1. orthorhombic Pd3ZnO6 (space group Cmmm), neutral Pd-site vacancy (6-fold site), 40-atom supercell, referenced to the pure elements: r2SCAN formation energy 5.85 eV
2. monoclinic NiAu2Zn2 (001) (space group C2/m), 10.6 Å thick film: SevenNet-l3i5 (machine-learned potential) surface energy 0.77 J/m2
3. PdTe5 (space group P2/m), In substituting for Pd, 1 in 4: r²SCAN+rVV10 density of states within about 0.4 eV of the Fermi level 0.426 states/eV per atom
4. tetragonal SrNiGe3 (100) (space group I4mm), 8.7 Å thick film: r2SCAN work function 3.86 eV
5. orthorhombic Mg5Sc6Al (space group Cmmm), Sn incorporated on the Mg sublattice (next to 6 Mg and 8 Sc), 1/15 substitution: r²SCAN+D3(BJ) density of states within about 0.4 eV of the Fermi level 0.828 states/eV per atom
6. tetragonal Mg4Au3Ga (110) (space group P4/mmm), 9.3 Å thick film: r2SCAN mean distance to the nearest neighbour 2.799 Å, distance between the film's outermost nuclei 7.201 Å, shortest distance between two atoms 2.766 Å
7. hexagonal MgLaCu2 (10-10) (space group P63/mmc), 7.9 Å thick film: r2SCAN (remark: doubtful) density of states within about 0.2 eV of the Fermi level 0.704 states/eV per atom
8. 3R-YCuO2, S incorporated on the O sublattice, 1/26 substitution: r²SCAN+rVV10 substitution energy 2.84 eV